Computed values

| Crystal | Symmetry | Case | Functional | VBM depth below vacuum [eV] |
|---|---|---|---|---|
| monoclinic Ga$_3$AlN$_3$P(010) surface | Cm, no. 8 | 8.3 Å film | PBEsol | 5.11 |